Cu2CdGeSe2Te2 (space group P1), P1 order with 50% unlike pairs | r2SCAN meta-GGA | V/N: 26.1 Å^3/atom
Mg3Y4Sn (space group R-3m, no. 166), -2.4% uniaxial strain along [11-20], other dimensions held | r2SCAN meta-GGA | mean distance to the closest neighbouring atom: 3.193 Å | minimum first-shell distance around Sn: 3.213 Å | maximum distance from Sn to its first-shell neighbors: 3.263 Å